Calculations on Au2Ag2SSe in No. 38 with SevenNet-0 (machine-learned potential) yield a lowest Γ-point phonon frequency excluding acoustic modes (imaginary reported as negative) of 26.40 1/cm. Calculations on HfBaN2 in No. 160 ((0001) in-plane biaxial strain of -1.2%) with PBEsol yield a lowest Γ-point phonon frequency excluding acoustic modes (imaginary reported as negative) of 66.66 1/cm and a one-third of the trace of the high-frequency dielectric tensor of 7.235.